Calculated properties

* the gas-phase reaction AlMe2(OtBu) → AlMe2 + OtBu: ωB97M(2)//PBE0-D3(BJ) (remark: not checked against measurements) bond dissociation enthalpy at 298 K 498.2 kJ/mol
* N dangling bond (backed by two Si) near the interface of Si₃N₄ on Si(001), 0.0 Å into the Si from interface 2, total charge +1, reaction: among the atoms of N-H + H in a bond of the channel, a step that breaks Si-H and Si-H and forms Si-Si and N-H: r²SCAN + transition-state theory with a kT/h prefactor (remark: one path at one site in one model; a more direct path may be much lower; the reactants have a lower arrangement; the same calculation in HSE06 missed its lab check) log10 of the zero-point-corrected forward rate per second (at 125 °C) 7.8, log10 of the zero-point-corrected forward rate per second (at 400 °C) 10.1
* pair of neutral Na and Re atoms in vacuum, lowest electronic state found, relative to the separated-atom limit: scalar-relativistic r²SCAN (remark: not checked against measurements) interaction energy (0.25 Å apart) 7864.4 eV, interaction energy (0.3 Å apart) 5011.5 eV, interaction energy (0.35 Å apart) 3337.5 eV, interaction energy (0.4 Å apart) 2316.9 eV, interaction energy (0.45 Å apart) 1656.8 eV, interaction energy (0.5 Å apart) 1204.4 eV
* amorphous HfO₂ with 6.7 OH/nm², HfCl4 adsorbed on a full inhibitor layer of bis(dimethylamino)dimethylsilane (bound by SiMe2(NMe2)2 + H* → SiC4H12N* + C2H7N; 1.7 per nm²), 1.19 nm² of surface per supercell: transition-state theory on r²SCAN+rVV10 (remark: not checked against measurements; one patch of a glass that a learned potential made; with estimated vibrations) Arrhenius activation energy of molecular desorption (250 °C) 2.21 eV, log10 of the prefactor of molecular desorption in s⁻¹ (250 °C) 18.5, log10 of the rate constant of molecular desorption in s⁻¹ (150 °C) -7.8, log10 of the rate constant of molecular desorption in s⁻¹ (250 °C) -2.8, log10 of the rate constant of molecular desorption in s⁻¹ (350 °C) 0.6
* gas-phase reaction WF6 + Si(OOH)(OSiH3)3 → W(OOSi(OSiH3)3)F5 + HF, second reactant: a molecular model of a hydroperoxide; surface modeled: silica: ωB97X-D3(BJ) activation entropy at 298 K and 1 bar (from separated reactants, singlet path) -188.9 J/(mol K), zero-point contribution to the activation enthalpy (from separated reactants, singlet path) -1.9 kJ/mol
* bare Si(100), with buckled dimers (p(2×2)), O atom (bonded to C and Ti, and to Si of the surface; one of 2 alike) of intact adsorbed Ti(OMe)4, coverage 0.85 per nm²: r²SCAN ΔSCF on r²SCAN+rVV10 geometries (remark: its lab check passed, but had no case like this) core-level O 1s binding energy (from the vacuum level of the adsorbate-free surface, calibrated to one measured line) 537.95 eV
* amorphous In-Ga-Zn oxide (In:Ga:Zn = 3:1:1), O atom (bonded to 4 In; 3.14 Å from the defect) at an O vacancy holding two H (charge +2; as one H on metal and a hydroxyl; the missing O was bonded to 3 In; nearest metals In at 1.8 Å, In at 2.5 Å, In at 2.7 Å, Zn at 3.3 Å and In at 3.5 Å): LAK on r²SCAN geometries (remark: such values missed their lab check; a learned potential made the glass) quadrupole coupling C_Q of ¹⁷O 0.92 MHz
* Cu (Fm-3m), W-O pair (W on Cu's site and interstitial O), 108-site supercell: r2SCAN (remark: not checked against measurements; only an order of magnitude, with no vibrational entropy) log10 of the equilibrium pairing constant (the pairs' concentration over the product of the lone atoms', all per host atom, in dilute solution at 100 °C) 9.7, log10 of the equilibrium pairing constant (the pairs' concentration over the product of the lone atoms', all per host atom, in dilute solution at 400 °C) 5.7
* F impurity in the Σ19 (116)[11̄0] symmetric tilt boundary of bcc molybdenum, interstitial impurity, 1.63 impurity atoms per nm²: PBEsol + Landauer transport (remark: the same calculation in r2SCAN missed its lab check on pure metals' clean boundaries; may not be converged) specific resistance added to the clean boundary's 0.102 fΩ m², specific resistance 0.922 fΩ m², mean electron reflection probability 54.0 %, Landauer conductance per area 0.5852 ×10¹⁵ S/m²
* bare Ru(0001), reaction [C5H7N2]* + Ru(tmm)(CO)3 → [C5H7N2]Ru(tmm)(CO)2* + CO (Ru(tmm)(CO)3 = tricarbonyl(trimethylenemethane)ruthenium) at a full inhibitor layer of 1,3-dimethylimidazol-2-ylidene (bound by IMe → C5H7N2* + ½ H2; 3.8 per nm²), less one molecule per cell,, 1.57 nm² cell, gas at 10 Pa: transition-state theory on optB88-vdW//r²SCAN+rVV10 (remark: not checked against measurements; from a constrained structure, not a true saddle; the product can fall back, so it assumes a further step that takes 1 s; the top may be a constrained point on the way into the layer; with estimated vibrations) log10 of the net rate per site in s⁻¹, ignoring competing reactions (150 °C) -16.0, log10 of the net rate per site in s⁻¹, ignoring competing reactions (250 °C) -13.1, log10 of the net rate per site in s⁻¹, ignoring competing reactions (350 °C) -11.0
* substitutional Mg on the Ti site in amorphous TiSi, averaged over sites: RPBE on r²SCAN geometries (remark: not checked against measurements; a learned potential made the glass; some hops differ from the host atom's; sites were chosen for an easy hop of the host's atom) binding energy to a neighbouring Ti vacancy (positive if they attract) 0.20 eV, activation energy of the vacancy hop relative to Ti's own (barrier difference less binding) -0.68 eV
* w-Ga₀.₇₅Sc₀.₂₅N:B with B at 2.08% of cation sites, zero pressure, single Ga₃₅Sc₁₂BN₄₈ SQS realization, uniform (no nucleation or domain walls) switching through the layered hexagonal structure: r²SCAN+rVV10 (remark: this method missed its lab check; real films switch at far lower fields) intrinsic coercive field from the path's steepest slope (forward) 24.6 MV/cm, intrinsic coercive field from the path's steepest slope (backward) 24.6 MV/cm
* β-Si₃N₄(0001) with NH₂ and NH coverages of 6.0 and 6.0 nm⁻², band of the C-H stretch of CH3 bonded to N (mixed with the symmetric C-H stretch of CH2 bonded to C and N; the 4th highest in wavenumber of 4 such; 2 modes per cell) at the reacting site after the step N-H* + Hf(NEtMe)4 → N-Hf(NEtMe)3* + HNEtMe, computational cell 1.5 nm² in area: PBEsol (remark: not checked against measurements; the product may have lower forms) infrared intensity (per cell, field normal to the surface) 13 km/mol
* O vacancy near the amorphous HfO₂/amorphous SiO₂ interface, 1.5 Å into the amorphous SiO2 from interface 1, total charge +2, reaction: H in the O vacancy + H on a nearby anion → the vacancy + H2: r²SCAN + transition-state theory with a kT/h prefactor (remark: one path at one site in one model; more than one step, with one saddle converged; not checked against measurements) log10 of the zero-point-corrected reverse rate per second (at 125 °C) -5.2, log10 of the zero-point-corrected reverse rate per second (at 400 °C) 2.4
* slab model of the monoclinic Hf₀.₅Zr₀.₅O₂ (011) surface (P21/c, free-standing, 4 cation layers), alternately stacked hafnium and zirconium planes, uncoated: one-shot HSE06 on r²SCAN+rVV10 orbitals and geometries (remark: not checked against measurements) surface energy (mean of both faces) 1.48 J/m2, energy relative to the bulk monoclinic (P21/c) phase 866.3 meV per cation
* oxidative addition Ir(acac)(cod)(g) + SiH₄(g) → IrH(SiH₃)(acac)(cod)(g), acac: acetylacetonate, cod: 1,5-cyclooctadiene: PW6B95-D3(BJ)//ωB97X-D3(BJ) (remark: the same calculation in ωB97M-V missed its lab check on activation energies) activation enthalpy at 298 K (from separated reactants, singlet path) 25.5 kJ/mol